Within MS2, KGeP in P3m1 is found to have a formation energy from the elements of -0.3 eV per atom.

Li₅Ga₄ intermetallic in P3̄m1 was studied in DFT (r2SCAN), where its formation energy from the elements equals -0.4 eV per atom.

Zr₂TiS₃H₃Cl₃ in Cm was studied in RPA@r2SCAN, where its formation energy from the elements equals -1.4 eV per atom.

Zr3Cu4Si2 in P-62m was studied in DFT (r2SCAN), where its formation energy from the elements equals -0.6 eV per atom.

potassium gold cobalt oxide (K₂AuCoO₄) in Pm was studied in r2SCAN+rVV10 (remark: doubtful: it includes the strain energy of another functional's geometry), where its formation energy from the elements equals -1.2 eV per atom.

Experimentally, AlPO4 (phase not stated) has a formation enthalpy of -1733.8 kJ/mol (single crystal, 298 K). AlPO4 in I-4 was studied in MACE-MPA-0 (machine-learned potential), where its formation energy from the elements equals -2.8 eV per atom.

Ti4TaCu3 in P4/mmm was studied in DFT (r2SCAN), where its formation energy from the elements equals 0.0 eV per atom.

silver indium aluminum selenide (AgIn₄AlSe₈) in P4̄2m was studied in DFT (LDA), where its formation energy from the elements equals -0.5 eV per atom.

Within LAK, Zr2ReRh in P4/mmm (remark: doubtful: it includes the strain energy of another functional's geometry) is found to have a formation energy from the elements of -0.6 eV per atom.

MoAlSi in Fdd2 was studied in optB88-vdW, where its formation energy from the elements equals -0.3 eV per atom.

MgAuPdZn in F-43m was studied in r2SCAN-L, where its formation energy from the elements equals -0.5 eV per atom.

InAl₃BAs₅ in R3m was studied in hybrid DFT (HSE06) (remark: doubtful: it includes the strain energy of another functional's geometry), where its formation energy from the elements equals -0.3 eV per atom.

PtAgCu in I4mm was studied in hybrid DFT (HSE06), where its formation energy from the elements equals -0.1 eV per atom.

BaAgGa3 in I-4m2 was studied in TM, where its formation energy from the elements equals -0.4 eV per atom.

Ti₂Nb₂C₃N in Cmmm was studied in DFT (r2SCAN), where its formation energy from the elements equals -1.1 eV per atom.

indium gallium aluminum arsenide (InGa₂AlAs₄) in R3m was studied in DFT (r2SCAN), where its formation energy from the elements equals -0.5 eV per atom.

zirconium vanadium niobium nitride (ZrVNb₂N₄) in P3m1 was studied in MACE-MPA-0 (machine-learned potential), where its formation energy from the elements equals -1.2 eV per atom.

Within hybrid DFT (HSE06), tantalum molybdenum nitride (TaMoN₂) in P6̄ (remark: doubtful: it includes the strain energy of another functional's geometry) is found to have a formation energy from the elements of -0.8 eV per atom.

MgHgPb2As3P in P1 was studied in DFT (r2SCAN), where its formation energy from the elements equals -0.1 eV per atom.

vanadium indium tin carbide (V₄InSnC₂) in P6̄m2 was studied in OFR2, where its formation energy from the elements equals -0.4 eV per atom.

Y₂HfZrN₂O₄ in C2 was studied in MACE-MPA-0+D3(BJ) (machine-learned potential), where its formation energy from the elements equals -2.9 eV per atom.

cesium calcium manganese bromide (Cs₂CaMnBr₆) in P3̄m1 was studied in DFT (r2SCAN), where its formation energy from the elements equals -2.0 eV per atom.

Within PET-OMat-S (machine-learned potential), indium gold antimonide (InAuSb₂) in P4̄m2 (remark: doubtful: it relaxed to a cell whose proportions differ from the given one's by over 8%) is found to have a formation energy from the elements of 0.0 eV per atom.

Within BEEF-vdW, NbInPb intermetallic in Cmcm is found to have a formation energy from the elements of 0.3 eV per atom.

Ga₄N₂PAs in P3m1 was studied in r2SCAN-L, where its formation energy from the elements equals -0.2 eV per atom.

InSbO3 in R3m was studied in DFT (LDA), where its formation energy from the elements equals -1.5 eV per atom.

HfSTe in C2/m was studied in hybrid DFT (HSE06) (remark: doubtful: it includes the strain energy of another functional's geometry), where its formation energy from the elements equals -1.4 eV per atom.

Within hybrid DFT (HSE06), SrAlAgSn₂ intermetallic in I4̄m2 (remark: doubtful: it includes the strain energy of another functional's geometry) is found to have a formation energy from the elements of -0.3 eV per atom.

iridium silicide (Ir₂Si) in P6̄2m was studied in DFT (r2SCAN), where its formation energy from the elements equals -0.3 eV per atom.

Within DFT-PBEsol, Cs₃H₂F in P3̄m1 is found to have a formation energy from the elements of -1.0 eV per atom.

Ba2LuVO6 in Fm-3m was studied in vdW-DF-C09 (remark: doubtful: it includes the strain energy of another functional's geometry), where its formation energy from the elements equals -3.3 eV per atom.

Within DFT (r2SCAN), hafnium zirconium tungsten nitride (HfZr₂WN₄) in Pmm2 is found to have a formation energy from the elements of -1.4 eV per atom.